DFT results

non-crystalline In–Ga–Zn oxide with [In]:[Ga]:[Zn] = 2:1:2, In atom (bonded to 5 O and 1 H; to 5 O without the defect; 2.22 Å from the defect) at interstitial H (charge -1; as H on metal; nearest metals In at 1.8 Å, In at 2.2 Å, Ga at 2.7 Å, Zn at 2.8 Å and Ga at 2.9 Å) by r²SCAN (remark: such values missed their lab check, which had only other elements; a learned potential made the glass; usually not the lowest form at this charge) => ¹¹⁵In quadrupole coupling C_Q (eQV_zz/h) -121 MHz, quadrupole asymmetry parameter η 0.87
amorphous In-Ga-Zn oxide (In:Ga:Zn = 3:1:1), In atom (bonded to 6 O; 3.57 Å from the defect) at an O vacancy (charge +2; the missing O was bonded to 2 In and 1 Ga; nearest metals Ga at 1.7 Å, In at 2.1 Å, In at 2.3 Å, In at 3.2 Å and Ga at 3.3 Å) by LAK on r2SCAN geometries (remark: such values missed their lab check, which had only other elements; a learned potential made the glass; the sign means little, as η is near 1) => ¹¹⁵In quadrupole coupling C_Q (eQV_zz/h) 212 MHz
amorphous InGaZnO4 of low density (5.53 g/cm³), In atom (bonded to 5 O; to 4 O without the defect; 3.46 Å from the defect) at an O vacancy holding one H (charge -1; as H on metal; the missing O was bonded to 3 In and 1 Zn; nearest metals Zn at 2.1 Å, In at 2.3 Å, In at 2.5 Å, In at 2.5 Å and In at 2.8 Å) by r²SCAN (remark: such values missed their lab check, which had only other elements; a learned potential made the glass; it may ionize in a larger cell; metals trap two of the electrons, and in HSE06 such forms are almost never as stable as charge +1) => ¹¹⁵In quadrupole coupling C_Q (eQV_zz/h) -179 MHz, quadrupole asymmetry parameter η 0.50
amorphous In-Ga-O with In:Ga = 1:5, In atom (with a share of the trapped electrons; neighbours O at 2.14, 2.31, 2.38, 2.38 and 2.39 Å; nearest metal Ga at 2.66 Å; 1.99 Å from the defect) at an O vacancy (charge 0; the missing O was bonded to 1 In and 2 Ga; nearest metals Ga at 1.4 Å, In at 2.0 Å, Ga at 2.7 Å, Ga at 2.9 Å and Ga at 3.3 Å) by r²SCAN (remark: such values missed their lab check, which had only other elements; a learned potential made the glass) => ¹¹⁵In quadrupole coupling C_Q (eQV_zz/h) -395 MHz, quadrupole asymmetry parameter η 0.20
amorphous In-Ga-Zn oxide (In:Ga:Zn = 2:1:1), In atom (bonded to 7 O; 3.75 Å from the defect) at an O vacancy holding one H (charge -1; as H on metal; the missing O was bonded to 3 In and 1 Zn; nearest metals Zn at 1.7 Å, In at 1.9 Å, In at 2.0 Å, In at 2.4 Å and Ga at 3.7 Å) by HSE06 on r2SCAN geometries (remark: such values missed their lab check, which had only other elements; a learned potential made the glass; it may ionize in a larger cell; metals trap two of the electrons, and in HSE06 such forms are almost never as stable as charge +1) => ¹¹⁵In quadrupole coupling C_Q (eQV_zz/h) -126 MHz
In2O3 in the amorphous phase, In atom (with a share of the trapped electrons; neighbours O at 2.09, 2.21, 2.30 and 2.38 Å; nearest metal In at 3.06 Å; 1.84 Å from the defect) at an O vacancy with one H 2.8 Å away (charge -1; as H on metal; the missing O was bonded to 4 In; the metals nearest to the vacant site are In at 1.8 Å, In at 2.1 Å, In at 2.1 Å, In at 2.6 Å and In at 3.7 Å) by r²SCAN (remark: such values missed their lab check, which had only other elements; a learned potential made the glass; it may ionize in a larger cell; metals trap two of the electrons, and in HSE06 such forms are almost never as stable as charge +1) => ¹¹⁵In quadrupole coupling C_Q (eQV_zz/h) -237 MHz, quadrupole asymmetry parameter η 0.60
non-crystalline In–Ga–Zn oxide with [In]:[Ga]:[Zn] = 2:1:3, In atom (bonded to 5 O; 3.56 Å from the defect) at an O vacancy with two H 3.6 and 3.9 Å away (charge +2; as one H on metal and a hydroxyl; the missing O was bonded to 1 In and 3 Zn; the metals nearest to the vacant site are Zn at 1.7 Å, Zn at 2.2 Å, Zn at 2.2 Å, In at 2.5 Å and Zn at 3.0 Å) by LAK on r2SCAN geometries (remark: such values missed their lab check, which had only other elements; a learned potential made the glass) => ¹¹⁵In quadrupole coupling C_Q (eQV_zz/h) 177 MHz
amorphous In-Ga-Zn oxide (In:Ga:Zn = 3:2:1), In atom (bonded to 5 O; 3.94 Å from the defect) at an O vacancy (charge +2; the missing O was bonded to 1 In and 2 Ga; nearest metals Ga at 1.7 Å, In at 2.3 Å, Ga at 2.9 Å, Ga at 3.0 Å and In at 3.5 Å) by HSE06 on r2SCAN geometries (remark: such values missed their lab check, which had only other elements; a learned potential made the glass) => ¹¹⁵In quadrupole coupling C_Q (eQV_zz/h) -189 MHz
non-crystalline In–Ga–Zn oxide with [In]:[Ga]:[Zn] = 4:1:1, In atom (bonded to 5 O; 3.59 Å from the defect) at an O vacancy with one H 2.9 Å away (charge -1; as H on metal; the missing O was bonded to 3 In and 1 Zn; the metals nearest to the vacant site are In at 1.9 Å, In at 2.1 Å, Zn at 2.2 Å, In at 2.2 Å and In at 3.6 Å) by LAK on r2SCAN geometries (remark: such values missed their lab check, which had only other elements; a learned potential made the glass; it may ionize in a larger cell; metals trap two of the electrons, and in HSE06 such forms are almost never as stable as charge +1) => ¹¹⁵In quadrupole coupling C_Q (eQV_zz/h) 87 MHz
amorphous In-Ga-O with In:Ga = 2:1, In atom (bonded to 5 O; 3.82 Å from the defect) at an O vacancy holding one H (charge +1; as H on metal; the missing O was bonded to 2 In and 1 Ga; nearest metals Ga at 1.9 Å, In at 2.1 Å, In at 2.2 Å, In at 3.4 Å and In at 3.6 Å) by HSE06 on r2SCAN geometries (remark: such values missed their lab check, which had only other elements; a learned potential made the glass; the sign means little, as η is near 1) => ¹¹⁵In quadrupole coupling C_Q (eQV_zz/h) 378 MHz
amorphous In-Zn oxide (In:Zn = 5:1), In atom (bonded to 5 O; 2.35 Å from the defect) at an O vacancy (charge +2; the missing O was bonded to 3 In; nearest metals In at 2.3 Å, In at 2.5 Å, In at 2.8 Å, In at 3.2 Å and In at 3.2 Å) by r²SCAN (remark: such values missed their lab check, which had only other elements; a learned potential made the glass) => ¹¹⁵In quadrupole coupling C_Q (eQV_zz/h) -232 MHz, quadrupole asymmetry parameter η 0.59
amorphous In-Ga-O with In:Ga = 3:1, In atom (bonded to 6 O; 3.51 Å from the defect) at an O vacancy (charge +2; the missing O was bonded to 3 In and 1 Ga; nearest metals In at 2.1 Å, Ga at 2.4 Å, In at 2.5 Å, In at 2.7 Å and Ga at 3.3 Å) by HSE06 on r2SCAN geometries (remark: such values missed their lab check, which had only other elements; a learned potential made the glass) => ¹¹⁵In quadrupole coupling C_Q (eQV_zz/h) -241 MHz
amorphous In-Zn-O with In:Zn = 2:1, In atom (bonded to 6 O; 3.61 Å from the defect) at an O vacancy holding two H (charge 0; as two H on metals; the missing O was bonded to 1 In and 2 Zn; nearest metals Zn at 2.0 Å, In at 2.1 Å, Zn at 2.3 Å, In at 3.4 Å and In at 3.4 Å) by LAK on r2SCAN geometries (remark: such values missed their lab check, which had only other elements; a learned potential made the glass; the sign means little, as η is near 1) => ¹¹⁵In quadrupole coupling C_Q (eQV_zz/h) 163 MHz
non-crystalline In–Ga–Zn oxide with [In]:[Ga]:[Zn] = 1:4:1, In atom (bonded to 5 O; 3.62 Å from the defect) at an O vacancy holding one H (charge +1; as H on metal; the missing O was bonded to 3 Ga; nearest metals Ga at 1.8 Å, Ga at 2.0 Å, Ga at 2.5 Å, Ga at 3.4 Å and In at 3.6 Å) by HSE06 on r2SCAN geometries (remark: such values missed their lab check, which had only other elements; a learned potential made the glass) => ¹¹⁵In quadrupole coupling C_Q (eQV_zz/h) 280 MHz
amorphous In-Ga-Zn oxide (In:Ga:Zn = 10:1:1), In atom (bonded to 5 O; to 6 O without the defect; 3.16 Å from the defect) at interstitial H (charge -1; as a hydroxyl; nearest metals Ga at 2.7 Å, Zn at 2.7 Å, In at 2.8 Å, In at 3.0 Å and In at 3.2 Å) by HSE06 on r2SCAN geometries (remark: such values missed their lab check, which had only other elements; a learned potential made the glass; it may ionize in a larger cell; metals trap two of the electrons, and in HSE06 such forms are almost never as stable as charge +1; includes a lasting rearrangement of the glass) => ¹¹⁵In quadrupole coupling C_Q (eQV_zz/h) 221 MHz
amorphous In-Ga-Zn oxide (In:Ga:Zn = 1:3:6), In atom (bonded to 5 O; 3.26 Å from the defect) at an O vacancy (charge +2; the missing O was bonded to 2 Ga and 1 Zn; nearest metals Ga at 1.8 Å, Zn at 1.9 Å, Ga at 2.7 Å, In at 3.1 Å and Zn at 3.1 Å) by r²SCAN (remark: such values missed their lab check, which had only other elements; a learned potential made the glass) => ¹¹⁵In quadrupole coupling C_Q (eQV_zz/h) -171 MHz, quadrupole asymmetry parameter η 0.80
non-crystalline In–Ga–Zn oxide with [In]:[Ga]:[Zn] = 1:1:4, In atom (with a share of the trapped electrons; neighbours O at 2.15, 2.23, 2.29 and 2.31 Å; nearest metal Zn at 2.72 Å; 1.51 Å from the defect) at an O vacancy (charge 0; the missing O was bonded to 2 In and 2 Zn; nearest metals In at 1.5 Å, Zn at 1.8 Å, Zn at 2.2 Å, Ga at 3.0 Å and In at 3.1 Å) by LAK on r2SCAN geometries (remark: such values missed their lab check, which had only other elements; a learned potential made the glass) => ¹¹⁵In quadrupole coupling C_Q (eQV_zz/h) -253 MHz, quadrupole asymmetry parameter η 0.54
amorphous In-Ga-Zn oxide (In:Ga:Zn = 1:2:1), In atom (with a share of the trapped electrons; neighbours O at 2.07, 2.14 and 2.18 Å; nearest metal In at 2.84 Å; 3.03 Å from the defect) at interstitial H (charge -1; as a hydroxyl; nearest metals Ga at 2.3 Å, Ga at 2.3 Å, Zn at 2.8 Å, Zn at 3.0 Å and In at 3.0 Å) by LAK on r2SCAN geometries (remark: such values missed their lab check, which had only other elements; a learned potential made the glass; metals trap two of the electrons, and in HSE06 such forms are almost never as stable as charge +1; includes a lasting rearrangement of the glass) => ¹¹⁵In quadrupole coupling C_Q (eQV_zz/h) -348 MHz, quadrupole asymmetry parameter η 0.27
amorphous In-Zn oxide (In:Zn = 1:3), In atom (bonded to 5 O; to 6 O without the defect; 2.66 Å from the defect) at interstitial H (charge -1; as a hydroxyl; nearest metals Zn at 2.5 Å, In at 2.5 Å, Zn at 2.6 Å, In at 2.7 Å and Zn at 2.7 Å) by r²SCAN (remark: such values missed their lab check, which had only other elements; a learned potential made the glass; it may ionize in a larger cell; metals trap two of the electrons, and in HSE06 such forms are almost never as stable as charge +1) => ¹¹⁵In quadrupole coupling C_Q (eQV_zz/h) -272 MHz, quadrupole asymmetry parameter η 0.55
amorphous In-Ga-Zn oxide (In:Ga:Zn = 5:1:3), In atom (bonded to 5 O; 2.84 Å from the defect) at an O vacancy holding one H (charge +1; as H on metal; the missing O was bonded to 3 In and 1 Zn; nearest metals Zn at 1.9 Å, In at 2.1 Å, In at 2.2 Å, In at 2.8 Å and Zn at 3.0 Å) by LAK on r2SCAN geometries (remark: such values missed their lab check, which had only other elements; a learned potential made the glass) => ¹¹⁵In quadrupole coupling C_Q (eQV_zz/h) -330 MHz
amorphous In-Zn-O with In:Zn = 1:5, In atom (bonded to 4 O at 1.98 to 2.14 Å), defect-free, melt-quenched sample 5 by r²SCAN (remark: such values missed their lab check, which had only other elements; a learned potential made the glass; the sign means little, as η is near 1) => ¹¹⁵In quadrupole coupling C_Q (eQV_zz/h) -291 MHz, quadrupole asymmetry parameter η 0.91
non-crystalline In–Ga–Zn oxide with [In]:[Ga]:[Zn] = 3:1:2, In atom (bonded to 5 O; 2.78 Å from the defect) at interstitial H (charge +1; as a hydroxyl; nearest metals Zn at 2.5 Å, In at 2.5 Å, In at 2.8 Å, In at 2.9 Å and Ga at 2.9 Å) by HSE06 on r2SCAN geometries (remark: such values missed their lab check, which had only other elements; a learned potential made the glass) => ¹¹⁵In quadrupole coupling C_Q (eQV_zz/h) 111 MHz
amorphous In-Zn-O with In:Zn = 1:2, In atom (bonded to 4 O; to 5 O without the defect; 2.70 Å from the defect) at an O vacancy (charge 0; the missing O was bonded to 2 In and 2 Zn; nearest metals In at 1.8 Å, Zn at 1.8 Å, Zn at 2.5 Å, In at 2.7 Å and Zn at 3.1 Å) by LAK on r2SCAN geometries (remark: such values missed their lab check, which had only other elements; a learned potential made the glass) => ¹¹⁵In quadrupole coupling C_Q (eQV_zz/h) -101 MHz
non-crystalline In–Ga–Zn oxide with [In]:[Ga]:[Zn] = 1:1:2, In atom (bonded to 5 O; 2.66 Å from the defect) at interstitial H (charge +1; as a hydroxyl; nearest metals Ga at 2.5 Å, In at 2.7 Å, Zn at 2.7 Å, Zn at 2.7 Å and Zn at 2.9 Å) by r²SCAN (remark: such values missed their lab check, which had only other elements; a learned potential made the glass) => ¹¹⁵In quadrupole coupling C_Q (eQV_zz/h) 248 MHz, quadrupole asymmetry parameter η 0.89
non-crystalline In–Ga–Zn oxide with [In]:[Ga]:[Zn] = 2:3:1, In atom (with a share of the trapped electrons; neighbours O at 2.21, 2.26, 2.50 and 2.52 Å; nearest metal In at 2.91 Å; 2.82 Å from the defect) at interstitial H (charge -1; as a hydroxyl; nearest metals Ga at 2.3 Å, Ga at 2.3 Å, Ga at 2.7 Å, In at 2.8 Å and In at 2.9 Å) by r²SCAN (remark: such values missed their lab check, which had only other elements; a learned potential made the glass; metals trap two of the electrons, and in HSE06 such forms are almost never as stable as charge +1) => ¹¹⁵In quadrupole coupling C_Q (eQV_zz/h) -333 MHz, quadrupole asymmetry parameter η 0.14
non-crystalline In–Ga–Zn oxide with [In]:[Ga]:[Zn] = 5:1:6, In atom (bonded to 4 O and 1 H; to 6 O without the defect; 2.05 Å from the defect) at an O vacancy holding one H (charge -1; as H on metal; the missing O was bonded to 4 In; nearest metals In at 1.5 Å, In at 2.1 Å, In at 2.2 Å, In at 2.5 Å and Zn at 3.7 Å) by r²SCAN (remark: such values missed their lab check, which had only other elements; a learned potential made the glass; it may ionize in a larger cell; metals trap two of the electrons, and in HSE06 such forms are almost never as stable as charge +1) => ¹¹⁵In quadrupole coupling C_Q (eQV_zz/h) 300 MHz, quadrupole asymmetry parameter η 0.71
amorphous In-Ga-O with In:Ga = 1:1, In atom (bonded to 5 O; to 6 O without the defect; 4.00 Å from the defect) at an O vacancy (charge +2; the missing O was bonded to 2 In and 2 Ga; nearest metals Ga at 2.0 Å, Ga at 2.1 Å, In at 2.4 Å, In at 2.5 Å and Ga at 3.2 Å) by r²SCAN (remark: such values missed their lab check, which had only other elements; a learned potential made the glass) => ¹¹⁵In quadrupole coupling C_Q (eQV_zz/h) -295 MHz, quadrupole asymmetry parameter η 0.54